Computed values

| formula | space group | theory | minimum over directions of the r2SCAN phonon-limited resistivity ρ at 300 K [uOhm cm] | resistivity anisotropy ρ_max/ρ_min (r2SCAN) | ρph(77 K) from Ziman's formula with r2SCAN [uOhm cm] | phonon-limited (1/ρ)(dρ/dT) at T = 300 K from r2SCAN [% per K] | r2SCAN Drude scattering time τ at 300 K [fs] | r2SCAN plasma frequency [eV] |
|---|---|---|---|---|---|---|---|---|
| Sc3O4 | Cmcm | DFT (r2SCAN) | 28.09 | 6.50 | 4.56 | 0.443 | 10.8 | 2.80 |
| TaNb2Sn | Ama2 | DFT (r2SCAN) | 151.25 | 1.19 | 30.91 | 0.351 | 2.5 | 3.46 |
| HfGeTe | P4/nmm | DFT (r2SCAN) | 11.24 | 16.66 | 2.35 | 0.366 | 22.1 | 3.68 |
| La4InS3 | Pm-3m | DFT (r2SCAN) | 23.07 | 1.00 | 4.03 | 0.355 | 26.4 | 2.83 |